Calculated properties

Task: estimate the PBE+D3(BJ) result for β-trisilicon tetranitride (relaxed from P63) (remark: doubtful: it includes the strain energy of another functional's geometry).
Answer: total-energy difference E − E_P31c -4.01 meV atom⁻¹

Q: What does rev-vdW-DF2 give for GeSnC2 (space group P3m1)?
A: The mass density is 6.527 g/cm^3, the mean NN distance is 2.029 Å, the unit-cell edge length a is 3.364 Å, the c-axis length is 5.590 Å and the ⟨d⟩ from the Sn site to its 3 NNs is 2.126 Å.